First-principles data

Q: What does PBE0-D3(BJ)/SMD//B3LYP-D4 with no outer waters give for the aqueous conversion of [VO2(H3PO4)(H2O)3]⁺ (distorted octahedral, singlet, ligand bound by 1 phosphoryl O, protonated at phosphoryl O ×3) to [VO(H2PO4)(OH)(H2O)3]⁺ (octahedral, singlet, ligand bound by 1 phosphoryl O, protonated at phosphoryl O ×2) (balanced by liquid water; ligand, in any protonation state: phosphate) (remark: not checked against measurements)?
A: The change in standard Gibbs free energy at 25 °C is 2.8 kJ/mol.

Task: estimate the r2SCAN-D4/SMD//B3LYP-D4 with no outer waters result for the aqueous conversion of [CeCl2(H2O)6]²⁺ (square antiprismatic, singlet) to [CeCl2(H2O)5]²⁺ (pentagonal bipyramidal, singlet) (balanced by liquid water) (remark: not checked against measurements).
Answer: change in standard Gibbs free energy at 25 °C 15.8 kJ/mol

Q: What does ωB97M-V/SMD//B3LYP-D4 with no outer waters give for the aqueous conversion of [MoO(O2)3]²⁻ (roughly pentagonal bipyramidal, singlet, ligand bound by 6 O) to [MoO(HO2)(O2)2(OH)]²⁻ (pentagonal bipyramidal, singlet, ligand bound by 5 O, protonated at O) (balanced by liquid water; ligand, in any protonation state: peroxide) (remark: not checked against measurements)?
A: The change in standard Gibbs free energy at 25 °C is 26.4 kJ/mol.

Task: estimate the r2SCAN-D4/SMD//B3LYP-D4 with no outer waters result for the aqueous conversion of [Ce(C10H12N2O8)(H2O)2]⁻ (distorted dodecahedral, doublet, ligand bound by 2 amine N and 4 carboxyl O) to [Ce(C10H12N2O8)]⁻ (octahedral, doublet, ligand bound by 2 amine N and 4 carboxyl O) (balanced by liquid water; ligand, in any protonation state: ethylenediaminetetraacetate) (remark: not checked against measurements; Ce's f orbital was held fixed, which can move it by several kJ/mol).
Answer: change in standard Gibbs free energy at 25 °C 7.7 kJ/mol

Q: What does r2SCAN-D4/SMD//B3LYP-D4 with no outer waters give for the aqueous conversion of [Sn(H2O)6]⁴⁺ (octahedral, singlet) to [Sn(H2O)7]⁴⁺ (capped trigonal prismatic, singlet) (balanced with H2O(l)) (remark: not checked against measurements)?
A: The change in standard Gibbs free energy at 25 °C is 1.8 kJ/mol.

Q: What does PBE0-D3(BJ)/SMD//B3LYP-D4 with no outer waters give for the aqueous conversion of [Fe(HCO3)(OH)(H2O)4]⁺ (octahedral, sextet, ligand bound by 1 O, protonated at O) to [Fe(CO3)(H2O)4]⁺ (octahedral, sextet, ligand bound by 2 O) (balanced by liquid water; ligand, in any protonation state: carbonate) (remark: not checked against measurements)?
A: The change in standard Gibbs free energy at 25 °C is 7.4 kJ/mol.

Q: What does PBE0-D3(BJ)/SMD//B3LYP-D4 with no outer waters give for the aqueous conversion of [In(HS)(H2O)5]²⁺ (distorted octahedral, singlet) to [In(HS)(H2O)4]²⁺ (trigonal bipyramidal, singlet) (balanced by liquid water; ligand, in any protonation state: sulfide) (remark: not checked against measurements)?
A: The change in standard Gibbs free energy at 25 °C is 18.0 kJ/mol.

Q: What does r2SCAN-D4/SMD//B3LYP-D4 with no outer waters give for the aqueous conversion of [TaO(C2H4NO2)(OH)2(H2O)] (distorted octahedral, singlet, ligand bound by 1 amine N and 1 carboxyl O) to [Ta(C2H5NO2)(OH)5] (octahedral, singlet, ligand bound by 1 carboxyl O, protonated at amine N) (balanced by liquid water; ligand, in any protonation state: glycinate) (remark: not checked against measurements)?
A: The change in standard Gibbs free energy at 25 °C is 2.1 kJ/mol.

Q: What does ωB97M-V/SMD//B3LYP-D4 with 12 explicit outer waters and a learned potential's vibrations give for the aqueous conversion of [Fe(OH)4]²⁻ (tetrahedral, quintet) to [Fe(OH)4(H2O)]²⁻ (trigonal bipyramidal, quintet) (balanced by liquid water) (remark: not checked against measurements; unsure by about 10 kJ/mol)?
A: The change in standard Gibbs free energy at 25 °C is 7.0 kJ/mol.

Task: estimate the r2SCAN-D4/SMD//B3LYP-D4 with no outer waters result for the aqueous conversion of [Ta(O2)(OH)4(H2O)]⁻ (distorted pentagonal bipyramidal, singlet, ligand bound by 2 O) to [TaO(O2)(OH)2(H2O)]⁻ (octahedral, singlet, ligand bound by 2 O) (balanced by liquid water; ligand, in any protonation state: peroxide) (remark: not checked against measurements).
Answer: change in standard Gibbs free energy at 25 °C 11.6 kJ/mol

Task: estimate the PBE0-D3(BJ)/SMD//B3LYP-D4 with no outer waters result for the aqueous conversion of [La(C2H6O7P2)(H2O)6]⁺ (square antiprismatic, singlet, ligand bound by 2 phosphoryl O, protonated at alcohol O and phosphoryl O ×2) to [La(C2H6O7P2)(H2O)5]⁺ (dodecahedral, singlet, ligand bound by 1 alcohol OH and 2 phosphoryl O, protonated at coordinated alcohol O and phosphoryl O ×2) (balanced by liquid water; ligand, in any protonation state: 1-hydroxyethane-1,1-diphosphonate) (remark: not checked against measurements).
Answer: change in standard Gibbs free energy at 25 °C 7.6 kJ/mol

Q: What does ωB97M-V/SMD//B3LYP-D4 with no outer waters give for the aqueous conversion of [Fe(H2PO2)(H2O)5]²⁺ (octahedral, sextet, ligand bound by 1 O) to [Fe(H3PO2)(OH)(H2O)4]²⁺ (octahedral, sextet, ligand bound by 1 O, protonated at O) (balanced by liquid water; ligand, in any protonation state: hypophosphite) (remark: not checked against measurements)?
A: The change in standard Gibbs free energy at 25 °C is 3.7 kJ/mol.

Task: estimate the r2SCAN-D4/SMD//B3LYP-D4 with no outer waters result for the aqueous conversion of [Ga(C3H6NO2)(H2O)4]²⁺ (octahedral, singlet, ligand bound by 1 amine N and 1 carboxyl O) to [Ga(C3H7NO2)(OH)(H2O)4]²⁺ (octahedral, singlet, ligand bound by 1 carboxyl O, protonated at amine N) (balanced by liquid water; ligand, in any protonation state: L-alaninate) (remark: not checked against measurements).
Answer: change in standard Gibbs free energy at 25 °C -4.6 kJ/mol

Task: estimate the ωB97M-V/SMD//B3LYP-D4 with 12 explicit outer waters and a learned potential's vibrations result for the aqueous conversion of [In(C5H7O2)(OH)(H2O)3]⁺ (octahedral, singlet, ligand bound by 2 carbonyl O) to [In(C5H7O2)(OH)(H2O)4]⁺ (capped trigonal prismatic, singlet, ligand bound by 2 carbonyl O) (balanced by liquid water; ligand, in any protonation state: acetylacetonate) (remark: not checked against measurements; unsure by about 10 kJ/mol).
Answer: change in standard Gibbs free energy at 25 °C 22.0 kJ/mol

Q: What does PBE0-D3(BJ)/SMD//B3LYP-D4 with no outer waters give for the aqueous conversion of [In(C2H6O7P2)(OH)(H2O)3] (octahedral, singlet, ligand bound by 2 phosphoryl O, protonated at alcohol O and phosphoryl O ×2) to [In(C2H6O7P2)(OH)(H2O)4] (octahedral, singlet, ligand bound by 1 phosphoryl O, protonated at alcohol O and phosphoryl O ×2) (balanced by liquid water; ligand, in any protonation state: 1-hydroxyethane-1,1-diphosphonate) (remark: not checked against measurements)?
A: The change in standard Gibbs free energy at 25 °C is 19.7 kJ/mol.

Q: What does PBE0-D3(BJ)/SMD//B3LYP-D4 with no outer waters give for the aqueous conversion of [Hg(C3H4N2)(H2O)5]²⁺ (distorted octahedral, singlet, ligand bound by 1 ring N, protonated at ring N) to [Hg(C3H4N2)(H2O)]²⁺ (linear, singlet, ligand bound by 1 ring N, protonated at ring N) (balanced by liquid water; ligand, in any protonation state: imidazole) (remark: not checked against measurements)?
A: The change in standard Gibbs free energy at 25 °C is 0.3 kJ/mol.

Task: estimate the ωB97M-V/SMD//B3LYP-D4 with no outer waters result for the aqueous conversion of [Ge(HO2)(OH)5]²⁻ (octahedral, singlet, ligand bound by 1 O, protonated at O) to [GeO(HO2)(OH)3]²⁻ (trigonal bipyramidal, singlet, ligand bound by 1 O, protonated at O) (balanced by liquid water; ligand, in any protonation state: peroxide) (remark: not checked against measurements).
Answer: change in standard Gibbs free energy at 25 °C 18.4 kJ/mol

Q: What does r2SCAN-D4/SMD//B3LYP-D4 with no outer waters give for the aqueous conversion of [Ca(C2H3O2)(H2O)6]⁺ (dodecahedral, singlet, ligand bound by 2 carboxyl O) to [Ca(C2H3O2)(H2O)7]⁺ (square antiprismatic, singlet, ligand bound by 1 carboxyl O) (balanced by liquid water; ligand, in any protonation state: acetate) (remark: not checked against measurements)?
A: The change in standard Gibbs free energy at 25 °C is 2.4 kJ/mol.

Task: estimate the LC-ωPBE-D3(BJ)/SMD//B3LYP-D4 with no outer waters result for the aqueous conversion of [Al(HO2)3(H2O)3] (octahedral, singlet, ligand bound by 3 O, protonated at O ×3) to [Al(HO2)2(H2O2)(OH)(H2O)2] (octahedral, singlet, ligand bound by 2 O and 1 OH, protonated at O ×3 and coordinated O) (balanced by liquid water; ligand, in any protonation state: peroxide) (remark: not checked against measurements).
Answer: change in standard Gibbs free energy at 25 °C 0.7 kJ/mol

Q: What does PBE0-D3(BJ)/SMD//B3LYP-D4 with no outer waters give for the aqueous conversion of [Hf(C4H3O6)(OH)2(H2O)]⁻ (distorted octahedral, singlet, ligand bound by 1 alcohol O and 2 carboxyl O, protonated at alcohol O) to [Hf(C4H4O6)(OH)3]⁻ (octahedral, singlet, ligand bound by 1 alcohol OH and 2 carboxyl O, protonated at alcohol O and coordinated alcohol O) (balanced by liquid water; ligand, in any protonation state: L-tartrate) (remark: not checked against measurements)?
A: The change in standard Gibbs free energy at 25 °C is 4.6 kJ/mol.

Q: What does r2SCAN-D4/SMD//B3LYP-D4 with no outer waters give for the aqueous conversion of [WO2(C3H3O4)(OH)(H2O)] (distorted octahedral, singlet, ligand bound by 2 carboxyl O, protonated at carboxyl O) to [WO2(C3H3O4)(OH)(H2O)] (octahedral, singlet, ligand bound by 2 carboxyl O, protonated at carboxyl O) (ligand, in any protonation state: malonate) (remark: not checked against measurements)?
A: The change in standard Gibbs free energy at 25 °C is 10.8 kJ/mol.

Task: estimate the LC-ωPBE-D3(BJ)/SMD//B3LYP-D4 with no outer waters result for the aqueous conversion of [MoO2(C2H3O3)(OH)(H2O)] (distorted octahedral, singlet, ligand bound by 1 alcohol OH and 1 carboxyl O, protonated at coordinated alcohol O) to [MoO2(C2H3O3)(OH)] (trigonal bipyramidal, singlet, ligand bound by 1 alcohol O and 1 carboxyl O, protonated at carboxyl O) (balanced by liquid water; ligand, in any protonation state: glycolate) (remark: not checked against measurements).
Answer: change in standard Gibbs free energy at 25 °C -1.8 kJ/mol

Task: estimate the PBE0-D3(BJ)/SMD//B3LYP-D4 with no outer waters result for the aqueous conversion of [Nb(C6H6O7)(OH)3] (distorted octahedral, singlet, ligand bound by 1 alcohol O and 2 carboxyl O, protonated at carboxyl O ×2) to [NbO(C6H6O7)(OH)(H2O)2] (octahedral, singlet, ligand bound by 1 alcohol O and 1 carboxyl O, protonated at carboxyl O ×2) (balanced by liquid water; ligand, in any protonation state: citrate) (remark: not checked against measurements).
Answer: change in standard Gibbs free energy at 25 °C 19.3 kJ/mol

Task: estimate the r2SCAN-D4/SMD//B3LYP-D4 with no outer waters result for the aqueous conversion of [WO(O2)2(OH)(H2O)]⁻ (distorted pentagonal bipyramidal, singlet, ligand bound by 4 O) to [WO(O2)2(OH)]⁻ (pentagonal pyramidal, singlet, ligand bound by 4 O) (balanced by liquid water; ligand, in any protonation state: peroxide) (remark: not checked against measurements).
Answer: change in standard Gibbs free energy at 25 °C 1.3 kJ/mol

Q: What does LC-ωPBE-D3(BJ)/SMD//B3LYP-D4 with no outer waters give for the aqueous conversion of [In(NCS)(H2O)5]²⁺ (octahedral, singlet, ligand bound by 1 N) to [In(NCS)(H2O)6]²⁺ (pentagonal bipyramidal, singlet, ligand bound by 1 N) (balanced by liquid water; ligand, in any protonation state: thiocyanate) (remark: not checked against measurements)?
A: The change in standard Gibbs free energy at 25 °C is 27.0 kJ/mol.

Task: estimate the LC-ωPBE-D3(BJ)/SMD//B3LYP-D4 with no outer waters result for the aqueous conversion of [Fe(C5H7O2)(H2O)4]⁺ (octahedral, quintet, ligand bound by 2 carbonyl O) to [Fe(C5H7O2)(H2O)3]⁺ (trigonal bipyramidal, quintet, ligand bound by 2 carbonyl O) (balanced by liquid water; ligand, in any protonation state: acetylacetonate) (remark: not checked against measurements).
Answer: change in standard Gibbs free energy at 25 °C 8.6 kJ/mol

Task: estimate the ωB97M-V/SMD//B3LYP-D4 with no outer waters result for the aqueous conversion of [In(C7H5O2)(H2O)5]²⁺ (octahedral, singlet, ligand bound by 1 carboxyl O) to [In(C7H5O2)(H2O)4]²⁺ (octahedral, singlet, ligand bound by 2 carboxyl O) (balanced by liquid water; ligand, in any protonation state: benzoate) (remark: not checked against measurements).
Answer: change in standard Gibbs free energy at 25 °C 12.0 kJ/mol

Q: What does ωB97M-V/SMD//B3LYP-D4 with 12 explicit outer waters and a learned potential's vibrations give for the aqueous conversion of [Zr(C2H4NO2)2(OH)2(H2O)2] (dodecahedral, singlet, ligand bound by 2 amine N and 2 carboxyl O) to [Zr(C2H4NO2)2(OH)2(H2O)] (pentagonal bipyramidal, singlet, ligand bound by 2 amine N and 2 carboxyl O) (balanced by liquid water; ligand, in any protonation state: glycinate) (remark: not checked against measurements; unsure by about 10 kJ/mol)?
A: The change in standard Gibbs free energy at 25 °C is 12.0 kJ/mol.

Q: What does LC-ωPBE-D3(BJ)/SMD//B3LYP-D4 with no outer waters give for the aqueous conversion of [Ru(C3H2O4)2(H2O)2]⁻ (octahedral, doublet, ligand bound by 4 carboxyl O) to [Ru(C3H2O4)(C3H3O4)(OH)(H2O)2]⁻ (octahedral, doublet, ligand bound by 3 carboxyl O, protonated at carboxyl O) (balanced by liquid water; ligand, in any protonation state: malonate) (remark: not checked against measurements)?
A: The change in standard Gibbs free energy at 25 °C is 32.0 kJ/mol.

Q: What does LC-ωPBE-D3(BJ)/SMD//B3LYP-D4 with no outer waters give for the aqueous conversion of [Co(NH2OH)2(H2O)4]²⁺ (octahedral, quartet, ligand bound by 1 O on N and 1 amine N, protonated at O on N and amine N) to [Co(NH2OH)2(H2O)3]²⁺ (trigonal bipyramidal, quartet, ligand bound by 2 O on N, protonated at amine N ×2) (balanced by liquid water; ligand, in any protonation state: hydroxylamine) (remark: not checked against measurements)?
A: The change in standard Gibbs free energy at 25 °C is 19.1 kJ/mol.

Q: What does ωB97M-V/SMD//B3LYP-D4 with 12 explicit outer waters and a learned potential's vibrations give for the aqueous conversion of [Ga(C6H4O2)2(H2O)]⁻ (square pyramidal, singlet, ligand bound by 4 phenolic O) to [Ga(C6H4O2)2(H2O)2]⁻ (octahedral, singlet, ligand bound by 4 phenolic O) (balanced by liquid water; ligand, in any protonation state: catecholate) (remark: not checked against measurements; unsure by about 10 kJ/mol)?
A: The change in standard Gibbs free energy at 25 °C is 4.0 kJ/mol.

Task: estimate the PBE0-D3(BJ)/SMD//B3LYP-D4 with no outer waters result for the aqueous conversion of [Ni(OH)2(H2O)4]⁺ (octahedral, doublet) to [NiO(H2O)5]⁺ (octahedral, quartet) (balanced with H2O(l)) (remark: not checked against measurements).
Answer: change in standard Gibbs free energy at 25 °C -1.8 kJ/mol